DFT results

bare α-Al2O3(0001), Cl atom (in Cl3Hf; bonded to Hf) of the adsorbed product of the step HfCl4 → HfCl3* + Cl*, coverage 0.73 per nm²
functional: r2SCAN ΔSCF on r2SCAN+rVV10 geometries
remark: not checked against measurements; the product may have lower forms
Cl 2p3/2 core-level shift with respect to Hf-bound Cl in gaseous HfCl4: -2.70 eV
Cl 2p3/2 binding-energy shift excluding final-state relaxation, relative to Cl bound to Hf in gaseous HfCl4: -1.74 eV
final-state relaxation contribution to the Cl 2p3/2 chemical shift from chlorine bonded to hafnium in the free HfCl4 molecule: -0.96 eV

rock-salt magnesium monoxide, interstitial Fe (Fe_{i}), charge state +1, 3 unpaired electrons
functional: DFT-HSE06
remark: rough, as an atom is too loosely held to be harmonic
Fe–O bond-stretching force constant (closest O atom among the neighbours of Fe and of its original site): 21.7 eV/Å²
Fe–O bond-stretching force constant k (2nd–3rd closest O among the neighbours of Fe and of its original site): 9.7 eV/Å²
Fe–Mg bond-stretching force constant (closest Mg atom among the neighbours of Fe and of its original site): 14.3 eV/Å²
Fe–Mg bond-stretching force constant k (2nd–3rd closest Mg among the neighbours of Fe and of its original site): 9.1 eV/Å²
radial force constant for the 4th shortest Fe–O contact (counting O atoms neighbouring Fe or its unrelaxed site): 0.4 eV/Å²

bare Cu(111), reaction [C6H6N]* + HfCp2Cl2 → Cl* + [C6H6N]Hf(C5H5)2Cl (HfCp2Cl2 = dichlorobis(cyclopentadienyl)hafnium) at a full inhibitor layer of aniline (bound by aniline → C6H6N* + ½ H2; 5.4 per nm²), less one molecule per cell,, 1.48 nm² cell, gas at 10 Pa
functional: transition-state theory on rev-vdW-DF2//r2SCAN+rVV10
remark: not checked against measurements; a surface atom is drawn up, over an unknown barrier; an inhibitor lifts off the surface, over an unknown barrier; an unconfirmed saddle; with estimated vibrations
Ea(from adsorbed state, 250 °C) in the Arrhenius rate law: 2.19 eV
log10 of the forward rate constant from the adsorbed state (s⁻¹) at 250 °C: -8.5
log10(k_rev/s⁻¹) at 250 °C: 5.7
log10 of the reaction probability at 250 °C: -21.5

alpha-quartz SiO2 (P3221), P on Si's site next to interstitial O, charge 0, spin 1/2, about C2 symmetry, nucleus: P with 5 O at 1.57 to 1.65 Å, part of the defect, 1.57 Å from the atom with the most spin
functional: DFT-HSE06
remark: the isotropic part lacks core polarization
isotropic hfcc a(³¹P): -109 MHz
b(³¹P) (A∥ = a + 2b): -1.38 MHz

amorphous HfO2, one He atom
functional: r2SCAN+rVV10
remark: not checked against measurements; a learned potential made the glass; in some cells the top is approximate, as no saddle converged
median percolation barrier for permeation through 5 glass cells, each measured from the free gas: 1.97 eV
median ZPE-corrected permeation barrier over 5 cells, from the free gas to the highest point of the easiest path through the amorphous network: 2.05 eV
migration barrier from the lowest-energy site to the highest saddle point on the most favorable path through the glass, median across 5 simulation cells: 1.59 eV
ZPE-corrected diffusion barrier (highest point on the lowest-barrier path through the glass, relative to the most stable site, median of 5 cells): 1.62 eV

the reaction AlF2* → AlF* + F* on Rh(211)
functional: r2SCAN+rVV10//rev-vdW-DF2
remark: the same calculation in rev-vdW-DF2 missed its lab check; the slab's lower magnetic state isn't used
barrier height from the adsorbed reactant to the transition state: 0.77 eV

In-Ga-Zn oxide (amorphous, 1:1:4 metal atomic ratio), Ga atom (bonded to 4 O at 1.83 to 1.88 Å), no defects, quench #1
functional: HSE06 on r2SCAN geometries
remark: such values missed their lab check; a learned potential made the glass
quadrupole interaction constant C_Q of the ⁷¹Ga nucleus: 13.6 MHz

AlH2(N(CH3)2)* → AlH(N(CH3)2)* + H* on Al/Sc-terminated Al3Sc(111)
functional: rev-vdW-DF2
breaking Al-H bond distance at the TS: 2.01 angstrom
imaginary frequency of the transition state (magnitude, rigid slab): 398 cm-1
net charge on the adsorbate at the saddle point (Bader partitioning): -0.85 e
ZPVE correction to the forward barrier height: -0.10 eV

In-Ga-Zn oxide (amorphous, 2:1:2 metal atomic ratio), O atom (bonded to 2 In and 2 Zn; 3.17 Å from the defect) at an O vacancy (charge 0; the missing O was bonded to 1 In, 1 Ga and 1 Zn; nearest metals Ga at 1.5 Å, Zn at 1.6 Å, In at 2.2 Å, Zn at 3.3 Å and Zn at 3.4 Å)
functional: DFT-r2SCAN
remark: such values missed their lab check; a learned potential made the glass
C_Q (e²qQ/h) of ¹⁷O: 1.76 MHz
electric field gradient asymmetry parameter: 0.61

amorphous In-Zn oxide (In:Zn = 1:3), Zn atom (bonded to 4 O; 3.73 Å from the defect) at an O vacancy (charge +2; the missing O was bonded to 1 In and 3 Zn; nearest metals In at 2.1 Å, Zn at 2.3 Å, Zn at 2.7 Å, Zn at 3.1 Å and Zn at 3.2 Å)
functional: DFT-r2SCAN
remark: not checked against measurements; a learned potential made the glass; without the cell's charged background, about 0.2 eV higher per unit of positive charge; with the core hole its sign may differ
initial-state zinc 1s core-electron binding energy minus its mean value in the film without defects: 0.06 eV
initial-state Zn 1s core-level shift (CLS) from the same atom's binding energy in the pristine structure: 0.05 eV

[MoOF3(H2O)2](aq), distorted octahedral geometry, doublet spin state
functional: B3LYP-D4/C-PCM with no outer waters
largest harmonic wavenumber: 3828 cm-1

In-Ga-Zn oxide (amorphous, 1:3:2 metal atomic ratio), H on metal at an O vacancy holding one H (charge -1; with two electrons trapped on metals)
functional: DFT-r2SCAN
remark: such values missed their lab check, which had only other elements; a learned potential made the glass; some sites may ionize in a larger cell; some sites aren't minima in HSE06; some sites include a lasting rearrangement of the glass; most sites are probably less stable than at charge +1
unsigned quadrupolar coupling C_Q of the ²H nucleus, average of 17 sites: 0.063 MHz
²H nuclear quadrupole coupling constant C_Q (absolute value, minimum over 17 sites): 0.036 MHz
max. absolute ²H QCC (C_Q, 17 sites): 0.088 MHz
²H NQCC (C_Q) magnitude scatter (1σ, N = 17 sites): 0.016 MHz
size of the quadrupole coupling C_Q of ²H (mean over the 5 sites where it's bonded to 1 Ga): 0.076 MHz
size of the quadrupole coupling C_Q of ²H (mean over the 3 sites where it's bonded to 1 Ga and 1 Zn): 0.057 MHz

Zn-doped wurtzite BeO with Zn on 4.17% of cation sites, no applied stress, one SQS realization with cell contents Be46Zn2O48, uniformly poled (one domain)
functional: DFT-r2SCAN
remark: not checked against measurements
e33: 0.29 C/m²
e31: -0.18 C/m²
e15: -0.06 C/m²
piezoelectric stress constant e31,f of a clamped thin film: -0.24 C/m²

amorphous Si3N4 with 4.3 NH2 and 4.3 NH per nm², C atom (bonded to 3 H and N; one of 8 alike) of intact adsorbed Ti(NMe2)4, coverage 0.86 per nm²
functional: HSE06 ΔSCF on r2SCAN+rVV10 geometries
remark: not checked against measurements; one small patch, and a learned potential made the glass; the surface is metastable, as it has a lower form; partly dissociated, with a bond stretched by over 18%; a bond of the surface opens
ΔBE(C 1s) vs. C bonded to 3 H and N in Ti(NMe2)4(g): -0.88 eV

bare, unpassivated (10-10) AlN, C atom (bonded to 3 H and N; one of 4 alike) of intact adsorbed SiMe2(NMe2)2, adsorbed at a surface density of 1.08 × 10¹⁴ per cm²
functional: PBEsol ΔSCF on r2SCAN+rVV10 geometries
remark: its lab check passed, but had no case like this; at best metastable, as a reacted form is lower
C 1s core-electron binding energy (CEBE) from the adsorbate-free substrate's vacuum level on a scale anchored to one measured line: 291.39 eV

In2O3 (amorphous), O atom (bonded to 3 In; 3.55 Å from the defect) at interstitial H (charge +1; as a hydroxyl; nearest metals In at 2.6 Å, In at 2.7 Å, In at 2.8 Å, In at 2.9 Å and In at 3.1 Å)
functional: LAK on r2SCAN geometries
remark: such values missed their lab check; a learned potential made the glass
C_Q (e²qQ/h) of ¹⁷O: 5.15 MHz

orthorhombic Pca2₁ ZrO2 with Ce on 6.25% of cation sites, the dopants ordered in consecutive neighbouring cation planes perpendicular to the polar phase's b axis, zero stress, Zr30Ce2O64 supercell, homogeneous switching via Pbcm with O atoms crossing the cation planes
functional: r2SCAN+rVV10
remark: not checked against measurements
polarization reversal barrier: 131.2 meV per formula unit
energy of the switched state referenced to the as-built state, dopants staying on the same sites: -0.1 meV per formula unit
c-axis spontaneous polarization, half the polarization change on switching: 67.8 μC/cm²

InGaZnO4 (amorphous), nearest metal to an H on metal at an O vacancy holding two H (charge +2)
functional: LAK ΔSCF on r2SCAN geometries
remark: not checked against measurements; a learned potential made the glass; some sites aren't minima in HSE06
1σ spread of the In 3d core-level binding-energy shift over 4 sites where that atom is In: 0.25 eV

one Ta atom on a perfect, vacancy-free 1T-PtS2 ML sheet (freestanding)
functional: RPBE on r2SCAN+rVV10 geometries
remark: the same calculation in r2SCAN+rVV10 missed its lab check; may not be converged
depth of the deepest binding site below the free-atom energy (positive if bound): 7.13 eV
energy at the top of the pass-through barrier, relative to the atom far from the sheet: -4.47 eV

wurtzite Al0.83Sc0.17N with La on 12.5% of the cation sites, stress-free, one quasi-random Al34Sc8La6N48 cell
functional: DFT (LDA)
static dielectric constant perpendicular to c at fixed strain: 11.84
κ33 (static, fixed strain): 15.40

decomposition of chemisorbed or physisorbed SiClI3 to surface-bound SiI3 and Cl on Co/Si-terminated CoSi(100)
functional: optB88-vdW//rev-vdW-DF2
remark: not checked against measurements; an adsorbate has partly split
ΔE of reaction with adsorbates at infinite separation: -0.15 eV

ZrCoP (#62), geometry optimized at the r²SCAN level, axis convention b < a < c
functional: r2SCAN + spin-orbit coupling + Boltzmann transport with a constant relaxation time
remark: the same calculation in r2SCAN missed its lab check on Hall coefficients for a constant mean free path
weak-field ordinary Hall coefficient at 295 K with the magnetic field along the a axis: -166 ×10⁻¹⁰ m³/C
low-field ordinary Hall constant at 295 K for a field applied along the b direction (positive if hole-like): 14.3 ×10⁻¹⁰ m³/C
initial slope dρ_H/dB of the ordinary Hall resistivity at 295 K for B ∥ c (negative if electron-like): 111 ×10⁻¹⁰ m³/C
orientationally averaged weak-field ordinary Hall coefficient at 295 K: -13.7 ×10⁻¹⁰ m³/C

gas-phase dissociation Al(nPr)Cl2⁺ → AlCl2 + nPr⁺ (rearranged)
functional: ωB97M-V//ωB97X-D3(BJ)
remark: not checked against measurements
0 K dissociation energy: 1.20 eV

reactant complex of the gas-phase ligand exchange Co(tmeda)Cl2 + AlH3 → CoH(tmeda)Cl + AlH2Cl, quartet; tmeda: tetramethylethylenediamine
functional: PBE0-D3(BJ)//ωB97X-D3(BJ)
remark: not checked against measurements
enthalpy change from the free reactants at 298 K: -102.7 kJ/mol

Ca-doped BaTiO3 perovskite (4 Ca replacing Ba per 8 f.u.), one quasi-random cell, stress-free, space group Pmm2, pseudocubic axes a ≤ b ≤ c, single domain at 0 K and fixed strain
functional: DFT (LDA)
remark: the same calculation in r2SCAN+rVV10 missed its lab check; the perovskite cell's tilts and polarity may come from its cation order; the cell is polar, so this may be a frozen ferroelectric's response
dielectric constant along b between fields of ±1 MV/cm: 161
electric-field-induced polarisation in the b direction under 1 MV/cm: 14.15 μC/cm²
Wst (1 MV/cm, E ∥ b): 5.54 J/cm³

Si(111):H (1 H per top Si) after H → Br exchange at 2.6 sites/nm², recoil ejection of Br from the surface, outermost Br coordinated to 1 Si of the surface, kicked straight out along the normal, lateral cell area 1.15 nm², 0 K
functional: r2SCAN molecular dynamics
remark: this method missed its lab check on differences between elements' cohesive energies
recoil energy threshold: 4.68 eV
ratio of the threshold recoil energy Tth to the fixed-atom removal energy E_rem: 1.27

F adsorbed on Ge(100)-(2×1):H, one H per dimer atom, adsorbate surface density 0.78 × 10¹⁸ m⁻²
functional: RPBE-D3//r2SCAN+rVV10
remark: not checked against measurements; a bond of the surface opens
adsorption energy, negative when adsorption is favourable: -3.12 eV
ΔE_ads relative to ½ F2(g): -2.14 eV

Ta3N5 (Cmcm), interstitial O
functional: DD-RSH-CAM
remark: a lower state may be missing; this method missed its lab check
trap level Et − Ev (2-/0): 1.84 eV
trap depth Ec − Et (2-/0): 0.46 eV

the gas-phase dissociative ionization e⁻ + C2F3I → CF2CI⁺ + F + 2 e⁻, parent molecule: trifluoroiodoethylene
functional: r2SCAN-D4//ωB97X-D3(BJ)
thermochemical threshold Eth(0 K): 13.66 eV

zinc-blende aluminium arsenide (#216), Nb on the Al site (NbAl)
functional: DFT-HSE06
remark: less sure for a partly filled d or f shell; a charge may not be stable
trap level Et − Ev (+/2+): 0.13 eV
trap depth Ec − Et (+/2+): 1.96 eV

freestanding (001)-oriented nonpolar Pbcn Hf0.5Zr0.5O2 thin film with a thickness of 6 cation layers, 2 H2O adsorbed on each side of the slab per 28 Å² cell, Hf and Zr on alternating planes, indexed to a 5.0 × 5.7 × 5.2 Å bulk cell
functional: PBEsol on r2SCAN+rVV10 geometries
remark: the same calculation in r2SCAN+rVV10 missed its lab check
surface energy (mean of both faces, relative to the crystal and free H2O at 0 K): -0.3 J/m²
ΔE_ads per H2O vs. the bare slab (exothermic if negative): -1.674 eV

scandium-doped tetragonal Hf0.5Zr0.5O2 (space group P42/nmc) with Sc on 6.25% of its cation sites and compensating vacancies on 1.56% of its O sites, epitaxial constraint: polar phase (111), biaxial strain +3%, orientation of lowest energy for this phase, 1 SQS, Hf15Zr15Sc2O63
functional: r2SCAN+rVV10
remark: the tetragonal cell is distorted, and is tetragonal only on average
Sc effective coordination number: 6.1
average bond length of Sc: 2.137 angstrom
Hf effective coordination number: 6.4
average bond length of Hf: 2.130 angstrom
Zr effective coordination number: 6.4
average bond length of Zr: 2.144 angstrom